According to r2SCAN+rVV10, La₆CoBi₂ (space group Amm2) has a closest La–Co contact distance of 2.89 angstrom and a closest La–Bi contact distance of 3.39 angstrom. According to r2SCAN+rVV10, Rb₂NiCrS₄ (space group Fddd) has an electron DOS effective mass of 4.1 m0, a NC (300 K) of 2.1e+20 per cm³, a gap to the next-higher conduction band in the same spin channel of 0.00 eV, a separation between Ec↑ and Ec↓ of 0.31 eV, a mh of 2.0 m0 and a mdh* of 2.5 m0. According to r2SCAN, ScPd5Ge (space group P4/mmm) has an electron occupation of the 4p subshell per germanium atom of 2.8 and an occupied Ge 4p band centre relative to EF of -3.93 eV. According to r2SCAN, Y₂Mg₃Pd₂ (space group C2/m) has a σ_abs/V for a small spherical nanoparticle in water at λ = 400–700 nm of 29 μm²/μm³ and a σ_abs/V for a small spherical nanoparticle in water at λ = 700–1350 nm of 4.8 μm²/μm³. According to r2SCAN, Li4YNp3Se8 (space group R-3m) has a closest Li–Se contact distance of 2.86 angstrom, a closest Y–Se contact distance of 2.88 angstrom and a closest Np–Se contact distance of 2.93 angstrom. At the r2SCAN level, Pd₃Pt₄Sn (space group Pmma) shows a ΔHf of -0.2 eV atom⁻¹. At the r2SCAN level, the 119Sn Mössbauer spectrum of LaMgSn (space group P6₃/mmc) shows a δIS (Sn, rel. to CaSnO₃ or SnO₂) of 1.78 mm/s, a Mössbauer quadrupole splitting of tin of -0.06 mm/s, an electric field gradient (EFG) Vzz at tin nuclei of 0.73 ×10²¹ V/m² and an asymmetry parameter of the electric field gradient at Sn of 0.00. At the r2SCAN+rVV10 level, C₂₀H₂₃N₃O₇ (space group P1) shows an electron DOS effective mass of 5.7 m0, a NC (300 K) of 3.4e+20 per cm³, an energy difference between the first and second conduction bands of 0.63 eV, a mh of 16 m0, a mdh* of 8.9 m0 and a 300 K effective density of valence-band states NV of 6.6e+20 per cm³. According to r2SCAN, Ca₂Cu₃Ge₂ (space group C2/m) has an electronic density of states at the Fermi level N(EF) of 0.29 per eV per atom. At the r2SCAN level, Zr2Mn3Al (space group C2/m) (remark: metallic, and in good metals electrons carry most of the heat) shows a B/G of 1.14, a longitudinal wave velocity of 5.64 km s⁻¹, a sound velocity vT (shear mode) of 3.59 km s⁻¹, a Debye sound velocity vD of 3.94 km s⁻¹, a θD of 457 K and a minimum lattice thermal conductivity κ_min of 1.1 W/(m·K). At the r2SCAN level, Sc₂ZrZn₃ (space group P3̄m1) (remark: metallic, and in good metals electrons carry most of the heat) shows a B/G of 1.91, a longitudinal wave velocity of 5.21 km s⁻¹, a sound velocity vT (shear mode) of 2.89 km s⁻¹, a Debye sound velocity vD of 3.22 km s⁻¹, a θD of 363 K and a minimum lattice thermal conductivity κ_min of 0.88 W/(m·K). At the r2SCAN+U level, Cu₂(AsO₄)Cl (space group P2₁/m) shows a maximum local spin magnetic moment μ_spin within a sphere of 0.72 μB and an altermagnetic stabilisation energy, min E_other − min EAM of -9.2 meV per magnetic atom. At the r2SCAN+rVV10 level, BiSnSe2I (space group P21/m) shows an E_hull of 89 meV atom⁻¹, a cohesive energy per atom of 2.97 eV atom⁻¹, a density of 5.43 g/cm^3 and a SOC-corrected formation energy of -0.335 eV atom⁻¹. According to r2SCAN+SOC, LiMo₂SbO₈ (space group C2/c) has a valence-band spin splitting of 0.00 meV, a valence-band spin-splitting coefficient α of 0.00 eV Å, a spin splitting of the conduction band of 0.00 meV and a linear spin-splitting coefficient of the conduction band of 0.00 eV Å. According to r2SCAN+rVV10, Mg₂MnTe₃ (space group Cc) has an electron occupation of the 3d subshell per manganese atom of 5.4, a band center ε_3d − E_VBM of occupied Mn states of -2.61 eV, an electron occupation of the 5s subshell per tellurium atom of 1.8, a band center ε_5s − E_VBM of occupied Te states of -10.18 eV, an electron occupation of the 5p subshell per tellurium atom of 5.2 and a band center ε_5p − E_VBM of occupied Te states of -1.71 eV. According to r2SCAN, NaLuBeSe₃ (space group Cmcm) has a mean atomic volume of 23 Å³/atom.